Calculated properties

| crystal | symmetry | case | functional | result | expt. |
|---|---|---|---|---|---|
| LaWO3N | P1 | - | r²SCAN+rVV10 | crystallographic density D_x 7.53 g/cm³; cohesive energy of the solid 6.92 eV atom⁻¹ | - |
| CsScF4 | P4/mmm | - | DFT (r2SCAN) | magnetic moment per atom 0.00 μ_B/atom | - |
| orthorhombic LiIrGe | Fdd2 | - | DFT (r2SCAN) | crystallographic density D_x 11.64 g/cm³; cohesive energy of the solid 4.59 eV atom⁻¹; DOS at E_F 0.084 per eV per atom | - |
| MgIn2Se4 | R-3m | - | evGW0 | calculated VBM–CBM gap 1.87 eV | - |
| rhombohedral TlY2CuO4 | R-3m | - | DFT (r2SCAN) | magnetic moment per atom 0.00 μ_B/atom | - |
| Tl3Cu3Nb2S8 | C2 | - | r²SCAN+rVV10 | exothermicity of the O2 uptake reaction 5.03 eV per molecule; first-step O2 uptake by mass 4.2 % | - |
| monoclinic TlCrCl3 | C2/c | - | DFT (r2SCAN) | formation energy per atom -1.34 eV atom⁻¹ | - |
| tetragonal GdCu4Al8 | I4/mmm | - | DFT (r2SCAN) | crystallographic density D_x 5.34 g/cm³; ΔE vs. competing phases -11 meV/atom; cohesive energy of the solid 4.06 eV atom⁻¹; DOS at E_F 0.25 per eV per atom | - |
| monoclinic Li2MgGeS4 | Pc | - | hybrid DFT (HSE06) | calculated VBM–CBM gap 4.05 eV | - |
| antifluorite sodium monoxide | - | - | DFT (r2SCAN) | crystallographic density D_x 2.48 g/cm³; cohesive energy of the solid 3.02 eV atom⁻¹ | density = 2.39 g/cm³ (fluorite, X-ray), cohesive energy = 3.03 eV per atom (heats of formation) |
| tetragonal YPtSn | I4_1md | - | DFT (r2SCAN) | formation energy per atom -0.98 eV atom⁻¹ | - |
| orthorhombic Li6GeCN2 | Imm2 | - | r²SCAN+rVV10 | volume 9.1 A^3/atom | - |
| orthorhombic NbMoS2Br2 | Imm2 | spin-unpolarized | r²SCAN+rVV10 | volume 21.5 A^3/atom | - |
| tetragonal Sr2MnSbO6 | I4/mmm | - | hybrid DFT (HSE06) | calculated VBM–CBM gap 1.19 eV | - |
| tetragonal TaWOs | P4mm | - | DFT (r2SCAN) | rigidity modulus 102 GPa; elastic modulus (E) 274 GPa | - |
| hexagonal NaYO2 (sodium yttrium oxide) | P6_3/mmc | - | DFT-PBE | calculated min. direct gap 3.98 eV | - |